| formula | space group | theory | photon energy hν at the 1 per micron onset of direct absorption [eV] | computed onset–gap separation (E_onset − E_gap) [eV] | photon energy hν at the 10 per micron onset of direct absorption [eV] | optical absorption coefficient for vertical transitions at a wavelength of 589 nm [per μm] | limiting efficiency of a 0.5-micrometre-thick solar cell based on the direct absorption spectrum [%] |
|---|---|---|---|---|---|---|---|
| 27R-carborundum | - | r2SCAN shifted to the HSE06 gap | 4.82 | 1.90 | 5.40 | 0.00 | 0.0 |
| La2MgMnO6 | R-3 | r2SCAN+U shifted to the HSE06 gap | 4.29 | 0.26 | 4.50 | 0.00 | 0.0 |